* Al2S2Te (space group I41md): PET-OMAD-S (machine-learned potential) (remark: without LO-TO splitting) maximum zone-center phonon frequency (no LO-TO splitting) 474 cm-1
* tetragonal Cd2MgTe5Zn2 (space group No. 119): DFT (PBEsol) (remark: without LO-TO splitting) maximum zone-center phonon frequency (no LO-TO splitting) 281 cm-1
* hexagonal AsBa (space group No. 187): SG4 (remark: without LO-TO splitting) maximum zone-center phonon frequency (no LO-TO splitting) 192 cm-1
* PbMg4Te3Se2 (space group C2/m): DFT (PBEsol) (remark: without LO-TO splitting) maximum zone-center phonon frequency (no LO-TO splitting) 244 cm-1
* tetragonal AsCu2S4Zn (space group No. 121): DFT (PBEsol) (remark: without LO-TO splitting) maximum zone-center phonon frequency (no LO-TO splitting) 314 cm-1
* cubic MgOY3 (space group No. 221): rev-vdW-DF2 (remark: without LO-TO splitting) maximum zone-center phonon frequency (no LO-TO splitting) 368 cm-1
* GeH3Cl (space group Cmc21): HSE06+D3 (remark: without LO-TO splitting) maximum zone-center phonon frequency (no LO-TO splitting) 2218 cm-1
* tetragonal Al4Ga3Sr (space group No. 123): PET-OMat-S (machine-learned potential) (remark: without LO-TO splitting) maximum zone-center phonon frequency (no LO-TO splitting) 304 cm-1